Simulation summary

1. the reaction Si3H8* → SiH3SiH2SiH2* + H* on Co/Si-terminated CoSi(100) precovered with 3.4 CH2CHCH2 per nm², 1.17 nm² cell: harmonic transition-state theory on optB88-vdW//rev-vdW-DF2 (remark: the same calculation in rev-vdW-DF2 missed its lab check on clean surfaces' barriers; the layer rearranges into a higher form than its reference, and a lower one may exist) log10 of the reaction probability per collision from the gas (300 °C, if the layer doesn't block it) 0.0
2. MoF5* → MoF4* + F* on Mo(110) precovered with 10.7 F/nm², supercell area of 1.12 nm²: optB88-vdW//rev-vdW-DF2 (remark: the same calculation in rev-vdW-DF2 missed its lab check on clean surfaces' barriers; the layer rearranges into a higher form than its reference, and a lower one may exist; an adsorbed state may be short-lived; it may split as it lands; the layer has a lower arrangement that the search missed) activation barrier from the adsorbed reactant 0.17 eV
3. amorphous mixed oxide of indium, gallium and zinc in the atomic proportions 1:3:2, Zn atom (bonded to 4 O; 3.72 Å from the defect) at interstitial H (charge -1; as H on metal; nearest metals Ga at 1.8 Å, In at 1.9 Å, Ga at 3.1 Å, Ga at 3.3 Å and Ga at 3.3 Å): DFT (r2SCAN) (remark: not checked against measurements; a learned potential made the glass; usually not the lowest form at this charge; includes a lasting rearrangement of the glass; without the cell's charged background, about 0.2 eV higher per unit of positive charge; with the core hole its sign may differ) initial-state Zn 1s binding-energy shift (relative to its element's mean in the defect-free film) -0.04 eV, initial-state Zn 1s binding-energy shift (relative to the same atom without the defect) 0.04 eV
4. bare rhodium (111) substrate, band of the Mo-O stretch of O bonded to Mo (one mode per cell) at the reacting site after the step MoO2Cl* → MoO2* + Cl* (earlier: MoO2Cl2 dissociates at its bond to Cl), 1.0 nm² surface cell: r²SCAN+rVV10 (remark: such values missed their lab check in r2SCAN+rVV10; the product may have lower forms) harmonic wavenumber 972 cm-1
5. luzonite Ga0.75Al0.25As, Cl(As), ordered phase of the alloy: hybrid DFT (HSE06) distance from the Cl atom to its nearest neighbour, Al (charge 0) 2.25 Å, displacement of the Cl atom from the lattice site (charge 0) 0.97 Å
6. Be interstitial in a-Ta39Al14N47, relaxation started from the biggest holes in the network, averaged over sites: DFT (r2SCAN) (remark: not checked against measurements; a learned potential made the glass) solution energy (against bulk Be) 0.38 eV
7. GaAlSb2 (space group P-4m2), Re on Al's site, an ordered alloy: hybrid DFT (HSE06) highest stable charge 1 e, lowest stable charge 0.00 e
8. (111)-oriented germanium in which every top surface atom carries one H atom, etch step (*Ge)GeF3 + F2(g) → *GeF + GeF4(g) (F2 breaking the last Ge-Ge back bond; once the site has reacted with 2 HF), cell area 1.25 nm²: HSE06-D3(BJ)//r²SCAN+rVV10 (remark: its k-points omit Γ, so the gap may be too wide) calculated gap of the thin slab with its surface states (before the step) 1.85 eV, highest occupied level of the slab (before the step, relative to vacuum) -5.63 eV, lowest unoccupied level of the slab (before the step, relative to vacuum) -3.78 eV